Calculated properties

Within HSE06 ΔSCF on r2SCAN+rVV10 geometries, a surface Hf atom (bonded to 6 O, and to F of the adsorbate; 1.0 Å below the adsorbate-free surface's top heavy atom; Hf-O 2.06 to 2.27 Å, Hf-adsorbate F 1.99 Å; one of 2 alike) beside reacted NF3 (split into NO (with O from the slab, on O) and 3 × F (on Hf)) on hydroxylated monoclinic HfO2(001), with 7.6 bridging OH per nm² (coverage 0.95 per nm²) (remark: its lab check passed, but had no case like this; other products may be lower; less sure for a transition metal in a compound) is found to have a core-level Hf 4f7/2 binding-energy shift (relative to the substrate's own line) of 0.52 eV.